With r2SCAN+D4, we obtain for the ordered Hg0.5Zn0.5Te(11-20) surface (R3m, no. 160) (4.4 Å slab) (remark: doubtful: it includes the strain energy of another functional's geometry) a surface energy of 0.24 J/m2.

With GGA-PBE, we obtain for the Cu1 O3 Sr2(100) surface (Immm, no. 71) (7.1 Å slab) a surface energy of 1.17 J/m2.

Calculations on the Ge1 O2(001) surface (C2/m, no. 12) (6.4 Å slab) with GGA-PBE yield a surface energy of 0.27 J/m2.

With GGA-PBEsol, we obtain for the (11-20) surface of Si2CGe (R3m) (10.1 Å film) a surface energy of 0.54 J/m2.

Calculations on the L12 Pd3Sn(111) surface (Pm-3m, no. 221) (11.5 Å slab) with SCAN (remark: doubtful: it includes the strain energy of another functional's geometry) yield a surface energy of 1.30 J/m2.

Calculations on the (010) surface of PdAuIn4Sb4 (C222) (5.9 Å film) with DFT-LDA (remark: doubtful: it includes the strain energy of another functional's geometry) yield a surface energy of 0.60 J/m2.

With GGA-PBEsol, we obtain for the Pb1 S1 Se1 Sn1(11-20) surface (R3m, no. 160) (8.4 Å slab) a surface energy of 0.30 J/m2.

With r2SCAN+rVV10, we obtain for the zinc-blende ScN(110) surface (10.3 Å slab) a surface energy of 1.89 J/m2.

With GGA-PBEsol, we obtain for the Ge2 Mo1 Si2 Ta1(100) surface (C2/m, no. 12) (12.2 Å slab) a surface energy of 1.95 J/m2.

Calculations on the zinc-blende CuCl(110) surface (11.2 Å slab) with DFT-LDA (remark: doubtful: it includes the strain energy of another functional's geometry) yield a surface energy of 0.09 J/m2.

With GGA-PBE, we obtain for the Si1 Ti1(110) surface (Fm-3m, no. 225) (7.1 Å slab) (remark: doubtful: it includes the strain energy of another functional's geometry) a surface energy of 1.99 J/m2.

Calculations on the (001) surface of lautite (CuAsS) (Pnma) (8.0 Å film) with r²SCAN yield a surface energy of 1.07 J/m2.

With PET-OMAD-S (machine-learned potential), we obtain for the N3 Nb1 Ti2(001) surface (I4/mmm, no. 139) (19.4 Å slab) a surface energy of 1.32 J/m2.

With DFT-LDA, we obtain for the ordered Zr0.5Ti0.5Si(010) surface (Pmc2_1, no. 26) (5.1 Å slab) (remark: doubtful: it includes the strain energy of another functional's geometry) a surface energy of 2.72 J/m2.

Calculations on the (11-20) surface of CuPt-ordered InGaSb2 (R3m) (6.7 Å film) with PET-MAD-S 1.6+D3(BJ) (machine-learned potential) yield a surface energy of 0.62 J/m2.

With r2SCAN+SOC, we obtain for the (11-20) surface of wurtzite InP (P63mc) (10.4 Å film) (remark: doubtful: it includes the strain energy of another functional's geometry) a surface energy of 0.65 J/m2. As measured, InP (F-43m) has a surface energy of 0.86 J/m² (single crystal, (110) face, indentation bend fracture).

With PET-OMat-S+D3(BJ) (machine-learned potential), we obtain for the As1 Na3 S4(001) surface (P-42_1c, no. 114) (7.2 Å slab) a surface energy of 0.45 J/m2.

Calculations on the C2 Ta1 V1(110) surface (P4/mmm, no. 123) (8.6 Å slab) with r2SCAN+SOC yield a surface energy of 1.48 J/m2.

With DFT-LDA, we obtain for the ordered InAs0.8Sb0.2(100) surface (I-4m2, no. 119) (8.8 Å slab) (remark: doubtful: it includes the strain energy of another functional's geometry) a surface energy of 0.61 J/m2.

With GGA-PBE, we obtain for the (001) surface of Nb5Sb4 (I4/m) (7.1 Å film) a surface energy of 1.61 J/m2.

With PBE+rVV10L, we obtain for the Al2 Ni1 Pt1(100) surface (Pmn2_1, no. 31) (6.2 Å slab) (remark: doubtful: it includes the strain energy of another functional's geometry) a surface energy of 1.86 J/m2.

With GGA-PBEsol, we obtain for the ordered RuGe0.5Si0.5(100) surface (P2_1, no. 4) (14.3 Å slab) a surface energy of 2.06 J/m2.

Calculations on the In1 Ni2 Zr2(100) surface (P4/mbm, no. 127) (7.2 Å slab) with SevenNet-l3i5 (machine-learned potential) yield a surface energy of 1.44 J/m2.

Calculations on the Al1 B1 N2(11-20) surface (P3m1, no. 156) (5.7 Å slab) with DFT-LDA (remark: doubtful: it includes the strain energy of another functional's geometry) yield a surface energy of 0.95 J/m2.

Calculations on the (10-11) surface of ilmenite-type MgGeO3 (R-3) (8.2 Å film) with MACE-MPA-0 (machine-learned potential) yield a surface energy of 1.53 J/m2.

With DFT-LDA, we obtain for the (110) surface of rock-salt PbTe (Fm-3m) (18.2 Å film) (remark: doubtful: it includes the strain energy of another functional's geometry) a surface energy of 0.44 J/m2.

Calculations on the Hf1 N2 V1(11-20) surface (P-6m2, no. 187) (5.9 Å slab) with GGA-PBE (remark: doubtful: it includes the strain energy of another functional's geometry) yield a surface energy of 2.10 J/m2.

Calculations on the Ag1 Na1 O1(110) surface (I4/mmm, no. 139) (19.9 Å slab) with MACE-MPA-0+D3(BJ) (machine-learned potential) yield a surface energy of 0.56 J/m2.

With GGA-PBE, we obtain for the Ge1 Ni1 Pd1 Si1(010) surface (P2_1/m, no. 11) (5.2 Å slab) (remark: doubtful: it includes the strain energy of another functional's geometry) a surface energy of 1.45 J/m2.

Calculations on the Co2 Ge1 La1(11-20) surface (R-3m, no. 166) (6.1 Å slab) with SevenNet-0 (machine-learned potential) yield a surface energy of 1.24 J/m2.

With r²SCAN, we obtain for the (001) surface of rutile VO2 (P42/mnm) (7.0 Å film) (remark: doubtful) a surface energy of 1.60 J/m2.

With GGA-PBE, we obtain for the Pt1 Si2 Ta1(100) surface (Pmn2_1, no. 31) (3.5 Å slab) (remark: doubtful: it includes the strain energy of another functional's geometry) a surface energy of 1.51 J/m2.